DFT results

With GGA-PBEsol, we obtain for molybdenum diffusion along the Σ5 (210)[001] symmetric tilt grain boundary in fcc rhodium (remark: the same calculation in r2SCAN missed its lab check) a migration barrier of the Mo_Rh–V_Rh complex in the [001] direction of 1.35 eV, a migration barrier of the Mo_Rh–V_Rh complex in the [1-20] direction of 1.67 eV, an E_m^[001] (Mo interstitial/interstitialcy) of 1.09 eV and an E_m^[1-20] (Mo interstitial/interstitialcy) of 1.37 eV.